Simulation summary

formula  space group  system  method  remark  A_iso(¹¹⁵In) [MHz]  ¹¹⁵In anisotropic HF coupling A_aniso (A∥ = A_iso + 2A_aniso) [MHz]
bixbyite In2O3  Ia-3  N on O's site next to Zn on In's site, charge +3, spin 1/2, on the In site with 6 O at a mean 2.19 Å, about C1 symmetry, nucleus: In with 6 O at 2.11 to 2.36 Å, 3.43 Å from the atom with the most spin  r2SCAN on HSE06 geometries  the isotropic part lacks core polarization  43.8  3.98